Simulation summary

compound, space group, functional, elastic Debye temperature [K]
monoclinic H3 I1 Li4 O3, No. 11, DFT (PBE), 267.8